Task: estimate the G0W0 from r2SCAN, before the exciton result for tetragonal Sr₂BeSi₂O₇ (space group P4̄2₁m).
Answer: calculated G₀W₀ quasiparticle gap (excitonic effects neglected) 8.15 eV

Task: estimate the G0W0 from r2SCAN, before the exciton result for K4InBr4Cl (space group I4/m).
Answer: calculated G₀W₀ quasiparticle gap (excitonic effects neglected) 5.35 eV

Q: What does G0W0 from r2SCAN, before the exciton give for tetragonal Sr₃Al₂O₆ (tristrontium aluminate) (space group I4/mmm)?
A: The calculated G₀W₀ quasiparticle gap (excitonic effects neglected) is 4.54 eV.